Simulation summary

crystal  symmetry  case  theory  remark  surface energy per unit area [J m-2]
FePtCu2(110) surface  P4mm, #99  7.6 Å slab  DFT-LDA  doubtful: it includes the strain energy of another functional's geometry  2.6
Sc3PtNi2(110) surface  P4/mmm, #123  9.0 Å slab  HSE  doubtful: it includes the strain energy of another functional's geometry  1.3
Pd5Zn4Al(101) surface  P4/mmm, #123  9.0 Å slab  GGA-PBEsol  -  1.8
InGa2P2Sb(010) surface  Imm2, #44  4.1 Å slab  PET-MAD-S 1.6+D3(BJ) (machine-learned potential)  -  0.7
CeSiO4  I41/amd  (110) surface, 9.9 Å film  GGA-PBEsol  -  1.0
TiPd3(100) surface  I4/mmm, #139  3.9 Å slab  EAM (force field)  -  1.6
Sc2TiMnSi2  P-4m2  (001) surface, 7.0 Å film  r²SCAN  doubtful  1.1
La2Pd2Au3(001) surface  C2/m, #12  6.7 Å slab  GGA-PBEsol  -  1.3
SrAu6Ge(11-20) surface  R-3m, #166  10.3 Å slab  HSE  doubtful: it includes the strain energy of another functional's geometry  0.7
ScV2B6(10-10) surface  P6/mmm, #191  9.1 Å slab  SevenNet-l3i5 (machine-learned potential)  -  3.2
Ga2NAs(11-20) surface  R3m, #160  3.6 Å slab  r²SCAN  -  0.2
LaIrIn4(001) surface  Pmma, #51  22.3 Å slab  HSE  doubtful: it includes the strain energy of another functional's geometry  0.9